Calculated properties

Q: What does r2SCAN+rVV10 give for α-Al2O3(0001) (initially bare) at a coverage of 10.2 HF/nm² (A = 1.37 nm² per surface cell) (remark: a rebuilt layer, which a real surface needn't reach)?
A: The number of broken back bonds in the cell is 12.

Task: estimate the r2SCAN+rVV10 result for surface-hydroxylated m-HfO2(001) having 7.6 bridging hydroxyls (OH) per nm² and then taking up 3.8 HCl/nm² (A = 1.05 nm² per surface cell).
Answer: number of broken back bonds in the cell 0.0

Task: estimate the r2SCAN+rVV10 result for NiAl(110) slab, initially bare, with Cl surface coverage of 1.1 atoms per square nanometre (A = 0.92 nm² per surface cell).
Answer: number of broken back bonds in the cell 0.0

Task: estimate the r2SCAN+rVV10 result for H-terminated Si(100)-(2×1), one H per dimer atom, after substituting Br for 6.8 H per nm² (A = 1.18 nm² per surface cell).
Answer: number of broken back bonds in the cell 0.0

Q: What does r2SCAN+rVV10 give for initially clean cubic TaN(100) after adsorption of 1.3 F atoms per nm² (A = 0.77 nm² per surface cell) (remark: the starting surface has a lower form)?
A: The number of broken back bonds in the cell is 0.0.

Q: What does r2SCAN+rVV10 give for F-covered W(110) at a coverage of 1.2 F atoms/nm², starting from the clean surface (A = 0.85 nm² per surface cell)?
A: The number of broken back bonds in the cell is 0.0.

Q: What does r2SCAN+rVV10 give for β-Si3N4(0001) with 6.0 NH2 and 6.0 NH per nm², after replacing 4.0 NH2 per nm² by Cl (A = 1.50 nm² per surface cell)?
A: The number of broken back bonds in the cell is 0.0.

Task: estimate the r2SCAN+rVV10 result for initially bare Al(111), after adsorbing 3.6 H per nm² (0.83 nm² cell).
Answer: number of broken back bonds in the cell 0.0

Task: estimate the r2SCAN+rVV10 result for α-quartz SiO2(0001) with 9.7 geminal silanols per nm², after replacing 0.7 OH per nm² by F (1.44 nm² cell).
Answer: number of broken back bonds in the cell 0.0

Q: What does r2SCAN+rVV10 give for F-covered Cu(111) at a coverage of 9.1 F atoms/nm², starting from the clean surface (A = 0.66 nm² per surface cell)?
A: The number of broken back bonds in the cell is 0.0.

Task: estimate the r2SCAN+rVV10 result for TiN(111), with a full layer of O in the places of the next N, after adsorbing 9.7 Cl per nm² (0.93 nm² cell) (remark: a rebuilt layer, which a real surface needn't reach).
Answer: number of broken back bonds in the cell 24

Task: estimate the r2SCAN+rVV10 result for a structurally rearranged OH-functionalized amorphous InGaZnO4 surface following OH-to-Cl ligand exchange at 1.7 nm⁻² (A = 1.16 nm² per surface cell) (remark: one patch of a glass that a learned potential made).
Answer: number of broken back bonds in the cell 0.0

Task: estimate the r2SCAN+rVV10 result for O-covered Rh(100) at a coverage of 3.5 O atoms/nm², starting from the clean surface (A = 1.15 nm² per surface cell) (remark: its electronic state is in doubt).
Answer: number of broken back bonds in the cell 0.0

Task: estimate the r2SCAN+rVV10 result for the hydroxylated (0001) surface of wurtzite ZnO, bearing 5.6 bridging OH per nm², after uptake of 5.5 HCl per nm² (A = 1.08 nm² per surface cell) (remark: a rebuilt layer, which a real surface needn't reach; the polar slab has an unscreened field).
Answer: number of broken back bonds in the cell 12

Q: What does r2SCAN+rVV10 give for OH/4H-SiC(0001) (one adsorbate on each top Si) after OH → F substitution at 3.1 nm⁻² (A = 0.98 nm² per surface cell) (remark: on the hexagonally stacked one of this polytype's two terraces; the starting surface has a lower form)?
A: The number of broken back bonds in the cell is 0.0.

Q: What does r2SCAN+rVV10 give for the surface formed by adsorbing HF on bare MgO(100) at an areal density of 11.4 nm⁻² (A = 1.41 nm² per surface cell) (remark: a rebuilt layer, which a real surface needn't reach)?
A: The number of broken back bonds in the cell is 40.

Q: What does r2SCAN+rVV10 give for fluorinated bixbyite In2O3(111) at 3.4 bridging F per square nanometre, following replacement of 1.1 O per square nanometre by 2 F apiece (A = 1.78 nm² per surface cell)?
A: The number of broken back bonds in the cell is 0.0.

Task: estimate the r2SCAN+rVV10 result for O-covered Ru(10-10) at a coverage of 4.4 O atoms/nm², starting from the clean surface (A = 0.92 nm² per surface cell) (remark: r2SCAN+rVV10's magnetism here may be an artefact).
Answer: number of broken back bonds in the cell 0.0

Task: estimate the r2SCAN+rVV10 result for Cl-covered Mo(100) at a coverage of 15.2 Cl atoms/nm², starting from the clean surface (A = 0.79 nm² per surface cell) (remark: a rebuilt layer, which a real surface needn't reach; r2SCAN+rVV10's magnetism here may be an artefact).
Answer: number of broken back bonds in the cell 7

Q: What does r2SCAN+rVV10 give for the 2×1-reconstructed Si0.5Ge0.5(100) surface, one H on each dimer atom, after it has adsorbed 2.4 HF per nm² (A = 1.23 nm² per surface cell) (remark: a rebuilt layer, which a real surface needn't reach; one random arrangement of the alloy)?
A: The number of broken back bonds in the cell is 4.

Q: What does r2SCAN+rVV10 give for initially bare Ge(100), with buckled dimers (p(2×2)), after adsorbing 12.5 Br per nm² (1.28 nm² cell) (remark: a rebuilt layer, which a real surface needn't reach)?
A: The number of broken back bonds in the cell is 8.

Q: What does r2SCAN+rVV10 give for initially clean m-ZrO2(-111) with substitutional S_O at an areal density of 1.5 nm⁻² (A = 1.33 nm² per surface cell)?
A: The number of broken back bonds in the cell is 0.0.

Q: What does r2SCAN+rVV10 give for GaN(0001), with OH on three in four of the top Ga atoms and H2O on the rest, after replacing 5.7 OH per nm² by Br (1.05 nm² cell) (remark: a rebuilt layer, which a real surface needn't reach; the polar slab has an unscreened field; the starting surface has a lower form)?
A: The number of broken back bonds in the cell is 3.

Q: What does r2SCAN+rVV10 give for F/ML-MoS2 at 11.5 F per nm² (A = 1.40 nm² per surface cell) (remark: a rebuilt layer, which a real surface needn't reach; its electronic state is in doubt)?
A: The number of broken back bonds in the cell is 28.

Q: What does r2SCAN+rVV10 give for InP(110) slab, initially bare, with F surface coverage of 8.2 atoms per square nanometre (A = 1.47 nm² per surface cell) (remark: a rebuilt layer, which a real surface needn't reach)?
A: The number of broken back bonds in the cell is 10.

Task: estimate the r2SCAN+rVV10 result for initially clean rutile TiO2(110) with 2.6 O atoms per nm² each replaced by 2 Cl atoms (A = 1.15 nm² per surface cell) (remark: a rebuilt layer, which a real surface needn't reach; sensitive to the slab's thickness).
Answer: number of broken back bonds in the cell 1

Task: estimate the r2SCAN+rVV10 result for AlN(10-10), with one NH2 on each top Al and one H on each top N, after adsorbing 4.3 HF per nm² (0.93 nm² cell).
Answer: number of broken back bonds in the cell 0.0

Task: estimate the r2SCAN+rVV10 result for the reconstructed clean β-Ga2O3(010) surface after replacement of 0.7 O atoms per nm² with 2 Br each (A = 1.37 nm² per surface cell) (remark: a rebuilt layer, which a real surface needn't reach).
Answer: number of broken back bonds in the cell 5

Task: estimate the r2SCAN+rVV10 result for Cl-covered Pd(110) at a coverage of 4.7 Cl atoms/nm², starting from the clean surface (A = 0.86 nm² per surface cell) (remark: its electronic state is in doubt; r2SCAN+rVV10's magnetism here may be an artefact).
Answer: number of broken back bonds in the cell 0.0

Task: estimate the r2SCAN+rVV10 result for initially bare RuAl(110), after adsorbing 16.0 F per nm² (1.00 nm² cell) (remark: a rebuilt layer, which a real surface needn't reach; r2SCAN+rVV10's magnetism here may be an artefact).
Answer: number of broken back bonds in the cell 36

Task: estimate the r2SCAN+rVV10 result for hydroxylated rutile SnO2(110), with 4.7 terminal OH and 4.7 bridging OH per nm², after adsorbing 0.8 HCl per nm² (A = 1.29 nm² per surface cell) (remark: sensitive to the slab's thickness).
Answer: number of broken back bonds in the cell 0.0